DFT results

Within HSEsol, SnSeTe [P2_1/m] is found to have a density of states within about 0.4 eV of the Fermi level of 0.178 states/eV per atom.